Calculated properties

Task: estimate the r2SCAN+rVV10 result for an orthorhombic (Pca2_1) HfO2(001) ferroelectric capacitor with Mo-terminated MoN(0001) electrodes at zero bias (8-cation-layer monodomain film, abrupt interfaces, NiAs-type MoN electrodes strained to match, cubic fluorite as the polarization reference) (remark: not checked against measurements).
Answer: minor principal strain imposed on the electrode to fit the film (positive in tension) 5.4 % and maximum principal strain of the electrode matched to the film (tensile positive) 5.7 %

Task: estimate the r2SCAN+rVV10 result for (001)-oriented polar orthorhombic Hf0.5Zr0.5O2 (space group Pca2_1) between short-circuited (110)-oriented molybdenum electrodes (4-cation-layer monodomain ordered-alloy film, abrupt interfaces, body-centered cubic molybdenum strained to match, cubic fluorite as the polarization reference) (remark: not checked against measurements).
Answer: minor principal strain imposed on the electrode to fit the film (positive in tension) 0.7 % and maximum principal strain of the electrode matched to the film (tensile positive) 2.6 %

Task: estimate the r2SCAN+rVV10 result for wurtzite AlN(0001) sandwiched between short-circuited Zr-terminated ZrB2(0001) electrodes (monodomain ferroelectric 8 cation layers thick, AlB2-type ZrB2 constrained to its in-plane lattice, abrupt interfaces) (remark: not checked against measurements).
Answer: minor principal strain imposed on the electrode to fit the film (positive in tension) -2.0 % and maximum principal strain of the electrode matched to the film (tensile positive) -2.0 %

Task: estimate the r2SCAN+rVV10 result for a shorted capacitor of tetragonal (P4mm) PbZr0.5Ti0.5O3 (001) between VO2-ended SrVO3(001) electrodes (17 cation planes thick, ending in PbO, ordered alloy, cubic perovskite SrVO3 strained to fit the film, abrupt single-domain model) (remark: not checked against measurements).
Answer: minor principal strain imposed on the electrode to fit the film (positive in tension) 4.4 % and maximum principal strain of the electrode matched to the film (tensile positive) 4.4 %

Task: estimate the r2SCAN+rVV10 result for a shorted capacitor of monoclinic (P21/c) HfO2 (001) between Si-ended CoSi2(001) electrodes (8 cation planes thick, clamped to the polar phase's lattice, twofold axis a along the polar phase's long axis, fluorite-type CoSi2 strained to fit the film, abrupt single-domain model) (remark: not checked against measurements).
Answer: minor principal strain imposed on the electrode to fit the film (positive in tension) -5.6 % and maximum principal strain of the electrode matched to the film (tensile positive) -1.6 %

Q: What does r2SCAN+rVV10 give for a wurtzite-phase AlN (0001) layer between two grounded O-terminated IrO2 (100) contacts (d = 8 cation planes, rutile IrO2 strained to be commensurate with the film, one domain) (remark: not checked against measurements)?
A: The minor principal strain imposed on the electrode to fit the film (positive in tension) is -2.4 % and the maximum principal strain of the electrode matched to the film (tensile positive) is -0.4 %.

Q: What does r2SCAN+rVV10 give for a shorted MIM capacitor with a wurtzite AlN(0001) dielectric and W(110) electrodes (8 cation layers thick, bcc W strained to match the film, abrupt interfaces, single domain) (remark: not checked against measurements)?
A: The minor principal strain imposed on the electrode to fit the film (positive in tension) is -1.7 % and the maximum principal strain of the electrode matched to the film (tensile positive) is 0.4 %.

Q: What does r2SCAN+rVV10 give for a shorted capacitor of wurtzite Al0.67Sc0.33N (0001) between Al-ended RhAl(001) electrodes (8 cation planes thick, ordered alloy with zigzag chains of the rarer cation, CsCl-type RhAl strained to fit the film, abrupt single-domain model) (remark: not checked against measurements)?
A: The minor principal strain imposed on the electrode to fit the film (positive in tension) is -5.3 % and the maximum principal strain of the electrode matched to the film (tensile positive) is -1.1 %.

Q: What does r2SCAN+rVV10 give for a (001)-oriented ferroelectric KNbO3 film (P4mm) sandwiched between short-circuited cobalt-terminated CoAl(001) electrodes (film: 17 cation layers, termination: KO, electrodes: CoAl (CsCl prototype) strained to the film, model: abrupt single-domain) (remark: not checked against measurements)?
A: The minor principal strain imposed on the electrode to fit the film (positive in tension) is -0.3 % and the maximum principal strain of the electrode matched to the film (tensile positive) is -0.3 %.

Q: What does r2SCAN+rVV10 give for an orthorhombic (Pca2_1) Hf0.5Zr0.5O2(001) ferroelectric capacitor with W-terminated WN(0001) electrodes at zero bias (single-domain ordered-alloy film of 8 cation layers, abrupt interfaces, NiAs-type WN coherently strained to the film, cubic fluorite as the polarization reference) (remark: not checked against measurements)?
A: The minor principal strain imposed on the electrode to fit the film (positive in tension) is -7.2 % and the maximum principal strain of the electrode matched to the film (tensile positive) is 2.9 %.

Q: What does r2SCAN+rVV10 give for a shorted capacitor of wurtzite AlN (0001) between RuAl(110) electrodes (8 cation planes thick, CsCl-type RuAl strained to fit the film, abrupt single-domain model) (remark: not checked against measurements)?
A: The minor principal strain imposed on the electrode to fit the film (positive in tension) is 4.0 % and the maximum principal strain of the electrode matched to the film (tensile positive) is 6.2 %.

Task: estimate the r2SCAN+rVV10 result for an orthorhombic (Pca2_1) ZrO2(001) ferroelectric capacitor with Hf-terminated HfN(111) electrodes at zero bias (monodomain film of 8 cation layers, rocksalt HfN electrodes strained to the film lattice, sharp interfaces, P relative to cubic fluorite) (remark: not checked against measurements).
Answer: minor principal strain imposed on the electrode to fit the film (positive in tension) -4.9 % and maximum principal strain of the electrode matched to the film (tensile positive) -4.7 %

Task: estimate the r2SCAN+rVV10 result for a (001)-oriented ferroelectric BaTiO3 film (P4mm) sandwiched between short-circuited cobalt-terminated CoAl(001) electrodes (16 cation planes thick, ending in TiO2 below and BaO above, CsCl-type CoAl strained to fit the film, abrupt single-domain model) (remark: not checked against measurements).
Answer: minor principal strain imposed on the electrode to fit the film (positive in tension) -0.5 % and maximum principal strain of the electrode matched to the film (tensile positive) -0.5 %

Q: What does r2SCAN+rVV10 give for a shorted capacitor of tetragonal (P4mm) BaTiO3 (001) between RuO2-ended SrRuO3(001) electrodes (17 cation planes thick, ending in BaO, at -1% biaxial strain, cubic perovskite SrRuO3 strained to fit the film, abrupt single-domain model) (remark: not checked against measurements)?
A: The minor principal strain imposed on the electrode to fit the film (positive in tension) is 0.2 % and the maximum principal strain of the electrode matched to the film (tensile positive) is 0.2 %.

Task: estimate the r2SCAN+rVV10 result for a short-circuited Ti(0001)/wurtzite Ga0.67Sc0.33N(0001)/Ti(0001) capacitor (t = 8 cation layers, cation-ordered alloy (minority species in zigzag chains), Ti (hcp) strained to lattice-match the film, monodomain state) (remark: not checked against measurements).
Answer: minor principal strain imposed on the electrode to fit the film (positive in tension) -2.2 % and maximum principal strain of the electrode matched to the film (tensile positive) -2.2 %

Task: estimate the r2SCAN+rVV10 result for wurtzite GaN(0001) sandwiched between short-circuited W-terminated WN(0001) electrodes (8 cation planes thick, NiAs-type WN strained to fit the film, single domain) (remark: not checked against measurements).
Answer: minor principal strain imposed on the electrode to fit the film (positive in tension) -2.5 % and maximum principal strain of the electrode matched to the film (tensile positive) -2.5 %

Q: What does r2SCAN+rVV10 give for a wurtzite-phase AlN (0001) layer between two grounded Co-terminated CoAl (001) contacts (monodomain ferroelectric 8 cation layers thick, CsCl-type CoAl constrained to its in-plane lattice, abrupt interfaces) (remark: not checked against measurements)?
A: The minor principal strain imposed on the electrode to fit the film (positive in tension) is -4.7 % and the maximum principal strain of the electrode matched to the film (tensile positive) is -3.7 %.

Task: estimate the r2SCAN+rVV10 result for (001)-oriented polar orthorhombic HfO2 (space group Pca2_1) between short-circuited (110)-oriented tungsten electrodes (monodomain film of 8 cation layers, body-centered cubic tungsten strained to match it, abrupt interfaces, cubic fluorite as the nonpolar reference) (remark: not checked against measurements).
Answer: minor principal strain imposed on the electrode to fit the film (positive in tension) -0.1 % and maximum principal strain of the electrode matched to the film (tensile positive) 1.7 %

Task: estimate the r2SCAN+rVV10 result for a shorted capacitor of wurtzite GaN (0001) between Ru(0001) electrodes (8 cation planes thick, hcp Ru strained to fit the film, abrupt single-domain model) (remark: not checked against measurements).
Answer: minor principal strain imposed on the electrode to fit the film (positive in tension) 2.1 % and maximum principal strain of the electrode matched to the film (tensile positive) 2.1 %

Task: estimate the r2SCAN+rVV10 result for (001)-oriented polar orthorhombic ZrO2 (space group Pca2_1) between short-circuited (0001)-oriented zirconium electrodes (thickness 8 cation layers, hcp-Zr strained to the film's in-plane lattice, single domain, abrupt interfaces, cubic fluorite as the polarization reference) (remark: not checked against measurements).
Answer: minor principal strain imposed on the electrode to fit the film (positive in tension) -6.2 % and maximum principal strain of the electrode matched to the film (tensile positive) -6.0 %

Task: estimate the r2SCAN+rVV10 result for a wurtzite-phase Ga0.67Sc0.33N (0001) layer between two grounded Ti-terminated TiN (111) contacts (8 cation layers thick, ordered alloy with zigzag minority-cation chains, rock-salt TiN strained to match the film, single domain) (remark: not checked against measurements).
Answer: minor principal strain imposed on the electrode to fit the film (positive in tension) -4.1 % and maximum principal strain of the electrode matched to the film (tensile positive) -4.1 %

Task: estimate the r2SCAN+rVV10 result for a shorted MIM capacitor with a wurtzite AlN(0001) dielectric and Ag(110) electrodes (ferroelectric: 8 cation layers, single domain, electrodes: FCC Ag strained to the ferroelectric, interfaces: abrupt) (remark: not checked against measurements).
Answer: minor principal strain imposed on the electrode to fit the film (positive in tension) -7.0 % and maximum principal strain of the electrode matched to the film (tensile positive) -5.1 %

Task: estimate the r2SCAN+rVV10 result for a shorted capacitor of wurtzite Al0.67Sc0.33N (0001) between Ti-ended TiN(111) electrodes (6 cation planes thick, ordered alloy with zigzag chains of the rarer cation, rock-salt TiN strained to fit the film, abrupt single-domain model) (remark: not checked against measurements).
Answer: minor principal strain imposed on the electrode to fit the film (positive in tension) -5.6 % and maximum principal strain of the electrode matched to the film (tensile positive) -5.1 %

Task: estimate the r2SCAN+rVV10 result for the short-circuited Pd/PbTiO3/Pd heterostructure (tetragonal P4mm film, all layers (001)-oriented) (16 cation planes thick, ending in TiO2 below and PbO above, fcc Pd strained to fit the film, abrupt single-domain model) (remark: not checked against measurements).
Answer: minor principal strain imposed on the electrode to fit the film (positive in tension) -0.5 % and maximum principal strain of the electrode matched to the film (tensile positive) -0.5 %

Task: estimate the r2SCAN+rVV10 result for a shorted capacitor of polar (Pca21) Hf0.5Zr0.5O2 (001) between Hf-ended HfN(111) electrodes (8 cation planes thick, ordered alloy, rock-salt HfN strained to fit the film, abrupt single-domain model, polarization counted from cubic fluorite) (remark: not checked against measurements).
Answer: minor principal strain imposed on the electrode to fit the film (positive in tension) -5.3 % and maximum principal strain of the electrode matched to the film (tensile positive) -5.1 %

Task: estimate the r2SCAN+rVV10 result for an orthorhombic (Pca2_1) Hf0.5Zr0.5O2(111) ferroelectric capacitor with N-terminated MoN(0001) electrodes at zero bias (single-domain ordered-alloy film of 6 cation layers, abrupt interfaces, NiAs-type MoN coherently strained to the film, cubic fluorite as the polarization reference) (remark: not checked against measurements).
Answer: minor principal strain imposed on the electrode to fit the film (positive in tension) -5.4 % and maximum principal strain of the electrode matched to the film (tensile positive) -2.9 %

Q: What does r2SCAN+rVV10 give for a shorted capacitor of polar (Pca21) ZrO2 (001) between W(110) electrodes (8 cation planes thick, bcc W strained to fit the film, abrupt single-domain model, polarization counted from cubic fluorite) (remark: not checked against measurements)?
A: The minor principal strain imposed on the electrode to fit the film (positive in tension) is 0.8 % and the maximum principal strain of the electrode matched to the film (tensile positive) is 2.6 %.

Q: What does r2SCAN+rVV10 give for a wurtzite-phase Al0.75Sc0.25N (0001) layer between two grounded Zr-terminated ZrN (111) contacts (single-domain film of 8 cation layers, zigzag-chain ordering of the minority cation, abrupt interfaces, rocksalt ZrN coherently strained to the film) (remark: not checked against measurements)?
A: The minor principal strain imposed on the electrode to fit the film (positive in tension) is -0.9 % and the maximum principal strain of the electrode matched to the film (tensile positive) is -0.2 %.

Task: estimate the r2SCAN+rVV10 result for the short-circuited Ni/o-Hf0.5Zr0.5O2/Ni heterostructure (polar Pca2_1 phase, all layers (111)-oriented) (film thickness 6 cation planes, chemically ordered alloy, face-centered cubic nickel strained in-plane to match the film, atomically sharp interfaces, single-domain state, P measured from cubic fluorite) (remark: not checked against measurements).
Answer: minor principal strain imposed on the electrode to fit the film (positive in tension) -3.0 % and maximum principal strain of the electrode matched to the film (tensile positive) -0.4 %

Task: estimate the r2SCAN+rVV10 result for a short-circuited capacitor of tetragonal P42/nmc ZrO2(100) with Ti-terminated TiN(111) electrodes (8 cation planes thick, clamped to the polar phase's lattice, pseudocubic indices, fourfold axis in the plane along the polar phase's long axis, rock-salt TiN strained to fit the film, abrupt single-domain model) (remark: not checked against measurements).
Answer: minor principal strain imposed on the electrode to fit the film (positive in tension) 1.7 % and maximum principal strain of the electrode matched to the film (tensile positive) 1.9 %

Task: estimate the r2SCAN+rVV10 result for a (001)-oriented ferroelectric BaTiO3 film (P4mm) sandwiched between short-circuited iridium-terminated IrAl(001) electrodes (film: 17 cation layers, termination: BaO, electrodes: IrAl (CsCl prototype) strained to the film, model: abrupt single-domain) (remark: not checked against measurements).
Answer: minor principal strain imposed on the electrode to fit the film (positive in tension) -6.2 % and maximum principal strain of the electrode matched to the film (tensile positive) -6.2 %

Task: estimate the r2SCAN+rVV10 result for a shorted capacitor of tetragonal (P4mm) BaTiO3 (001) between LaO-ended LaNiO3(001) electrodes (17 cation planes thick, ending in TiO2, cubic perovskite LaNiO3 strained to fit the film, abrupt single-domain model) (remark: not checked against measurements).
Answer: minor principal strain imposed on the electrode to fit the film (positive in tension) 4.5 % and maximum principal strain of the electrode matched to the film (tensile positive) 4.5 %